Q: What does rev-vdW-DF2 give for Al(CH3)2* + RuCl4* -> Al(CH3)2Cl* + RuCl3* on Al/Ru-terminated RuAl (110)?
A: The length of the breaking Ru-Cl bond in the transition state is 2.81 angstrom, the Al-Cl bond length in the transition state (forming bond) is 2.48 angstrom, the abs(ν_imag) at the TS, rigid slab is 109 cm-1, the net atomic Bader charges summed over the adsorbate in the transition state is -1.29 e and the E_ZPE(TS) − E_ZPE(IS) is -0.01 eV.